tetragonal FrTl2NbS4 (space group No. 121) was studied in r2SCAN+rVV10, where its average volume of francium atoms by Bader partitioning equals 37.7 Å^3, its average volume of thallium atoms by Bader partitioning equals 32.0 Å^3, its average volume of niobium atoms by Bader partitioning equals 14.6 Å^3 and its average volume of sulfur atoms by Bader partitioning equals 33.6 Å^3.
Within r2SCAN+rVV10, trigonal LiAgAt2 (space group No. 156) is found to have an average volume of lithium atoms by Bader partitioning of 4.3 Å^3, an average volume of silver atoms by Bader partitioning of 26.5 Å^3 and an average volume of astatine atoms by Bader partitioning of 56.7 Å^3.
Within r2SCAN+U, tetragonal CrZrF6 (space group No. 139) is found to have an average volume of chromium atoms by Bader partitioning of 10.5 Å^3, an average volume of zirconium atoms by Bader partitioning of 9.9 Å^3 and an average volume of fluorine atoms by Bader partitioning of 16.8 Å^3.
Within r2SCAN, trigonal Ba3LaSb2O9 (space group No. 164) is found to have an average volume of barium atoms by Bader partitioning of 23.9 Å^3, an average volume of lanthanum atoms by Bader partitioning of 17.2 Å^3, an average volume of antimony atoms by Bader partitioning of 10.3 Å^3 and an average volume of oxygen atoms by Bader partitioning of 14.4 Å^3.
spinel Mn2FeO4 (space group No. 141) was studied in r2SCAN+U, where its average volume of manganese atoms by Bader partitioning equals 8.0 Å^3, its average volume of iron atoms by Bader partitioning equals 11.4 Å^3 and its average volume of oxygen atoms by Bader partitioning equals 12.5 Å^3.
trigonal FeCo2 (space group No. 164) was studied in r2SCAN, where its average volume of iron atoms by Bader partitioning equals 10.8 Å^3 and its average volume of cobalt atoms by Bader partitioning equals 11.5 Å^3.
hexagonal Mg14SnSb (space group No. 187) was studied in r2SCAN, where its average volume of magnesium atoms by Bader partitioning equals 12.8 Å^3, its average volume of tin atoms by Bader partitioning equals 55.1 Å^3 and its average volume of antimony atoms by Bader partitioning equals 51.4 Å^3.
Within r2SCAN, monoclinic Rb2LiBO3 (space group No. 5) is found to have an average volume of rubidium atoms by Bader partitioning of 24.1 Å^3, an average volume of lithium atoms by Bader partitioning of 3.0 Å^3, an average volume of boron atoms by Bader partitioning of 1.7 Å^3 and an average volume of oxygen atoms by Bader partitioning of 17.5 Å^3.
Within r2SCAN, tetragonal Y2CoPt4Ga3 (space group No. 115) is found to have an average volume of yttrium atoms by Bader partitioning of 15.3 Å^3, an average volume of cobalt atoms by Bader partitioning of 13.1 Å^3, an average volume of platinum atoms by Bader partitioning of 23.7 Å^3 and an average volume of gallium atoms by Bader partitioning of 13.7 Å^3.
Within r2SCAN, tetragonal Y3HfGa12 (space group No. 123) is found to have an average volume of yttrium atoms by Bader partitioning of 15.0 Å^3, an average volume of hafnium atoms by Bader partitioning of 15.4 Å^3 and an average volume of gallium atoms by Bader partitioning of 19.7 Å^3.
Within r2SCAN+rVV10, NaCl-type rubidium bromide is found to have an average volume of rubidium atoms by Bader partitioning of 29.7 Å^3 and an average volume of bromine atoms by Bader partitioning of 48.9 Å^3.
Within r2SCAN, orthorhombic Rb2HgPb (space group No. 63) is found to have an average volume of rubidium atoms by Bader partitioning of 35.1 Å^3, an average volume of mercury atoms by Bader partitioning of 44.3 Å^3 and an average volume of lead atoms by Bader partitioning of 57.5 Å^3.
trigonal Mg2Ag9Al4 (space group No. 164) was studied in r2SCAN, where its average volume of magnesium atoms by Bader partitioning equals 5.9 Å^3, its average volume of silver atoms by Bader partitioning equals 20.4 Å^3 and its average volume of aluminum atoms by Bader partitioning equals 15.1 Å^3.
Within r2SCAN+U, monoclinic Y2CoPtO6 (space group No. 14) is found to have an average volume of yttrium atoms by Bader partitioning of 12.0 Å^3, an average volume of cobalt atoms by Bader partitioning of 8.7 Å^3, an average volume of platinum atoms by Bader partitioning of 12.3 Å^3 and an average volume of oxygen atoms by Bader partitioning of 11.8 Å^3.
Within r2SCAN, cubic MnPtZn2 (space group No. 225) is found to have an average volume of manganese atoms by Bader partitioning of 11.6 Å^3, an average volume of platinum atoms by Bader partitioning of 21.0 Å^3 and an average volume of zinc atoms by Bader partitioning of 11.8 Å^3.
Within r2SCAN+U, monoclinic NaCuScCl6 (space group No. 5) is found to have an average volume of sodium atoms by Bader partitioning of 9.9 Å^3, an average volume of copper atoms by Bader partitioning of 10.7 Å^3, an average volume of scandium atoms by Bader partitioning of 9.7 Å^3 and an average volume of chlorine atoms by Bader partitioning of 30.8 Å^3.